DFT results

TaPtS2Se2 [P2/m], at 8 GPa by r²SCAN+D3(BJ) -> atomic volume 18.4 Å³ per atom
As1 Ru1 S1 [P2$_1$, #4] by TM -> electron band mass 1.92 m₀
Nb1 Ta2 W5 [Fmmm, #69] by PBEsol -> DOS within ~0.4 eV of E$_F$ 0.515 states/eV per atom
Co3 Cu2 Ni2 [C2/m, #12] by EAM (force field) -> bulk elastic modulus 160 GPa
InAl3P2As2 [Cmm2] by MS1 -> atomic volume 23.1 Å³ per atom
Ir1 Pd2 [I4/mmm, #139], cell parameters taken from CoPd$_2$ by r²SCAN+SOC -> DOS within ~0.2 eV of E$_F$ 1.470 states/eV per atom
Cl6 Fe1 In2 Pb1 [R$\bar{3}$, #148] by MS-B86bl -> DOS within ~0.2 eV of E$_F$ 0.520 states/eV per atom, degree of spin polarisation around E$_F$ -100 %, largest atomic spin magnetic moment 3.535 μ_B
Ge1 Se10 W4 [P$\bar{3}$m1, #164], cell parameters taken from HfW$_4$Se$_{10}$ by HSE06 -> DOS within ~0.4 eV of E$_F$ 0.292 states/eV per atom